First-principles data

Formula; Symmetry; Case; Method; Remark; Isotropic ²⁷Al hyperfine coupling a [MHz]; Axial ²⁷Al hyperfine coupling b (A∥ = a + 2b) [MHz]
wurtzite AlN; P63mc; Pt on Al's site, charge +1, spin 1, about C3v symmetry, nucleus: Al with 4 N at 1.88 to 1.90 Å, 5.39 Å from the atom with the most spin, mean of 3 alike; PBEsol on HSE06 geometries; the isotropic part lacks core polarization; -0.46; 0.17
alpha-Al2O3; R-3c; Cl on O's site next to Ga on Al's site, charge +2, spin 1/2, about C1 symmetry, nucleus: Al with 5 O at 1.77 to 2.04 Å and 1 Cl at 2.27 Å, 2.01 Å from the atom with the most spin; DD-PBE0 on HSE06 geometries; the isotropic part lacks core polarization; -9.59; 0.80